The band of the N-C stretch of CH2 bonded to C and N (mixed with the rock of CH3 bonded to C; the lower in wavenumber of 2 such; 2 modes per cell) at the reacting site after the step Hf(NEtMe)4 → Hf(NEtMe)3* + NEtMe* on adsorbate-free Si(100) with tilted dimers in a p(2×2) arrangement (1.2 nm² cell) was studied in PBEsol (remark: the product may have lower forms), where its mean length of the bonds involved in the stretch equals 1.473 Å.